With r²SCAN+rVV10, we obtain for C$_{22}$H$_{10}$N$_8$PtS$_8$ (P$\bar{1}$) an average electron effective mass of 11.00 mₑ.